[B3PW91] Sn2PbTeO4Br2 in #38 (remark: doubtful: it includes the strain energy of another functional's geometry): energy of mixing from Pb3TeO4Br2 and Sn3TeO4Br2 in the Amm2 structure = 7.026 meV/atom
[HSE06] SnPb2TeO4Br2 in #38 (remark: doubtful: the cell and its end members may not have kept one structure): energy of mixing from Pb3TeO4Br2 and Sn3TeO4Br2 in the Amm2 structure = -27.21 meV/atom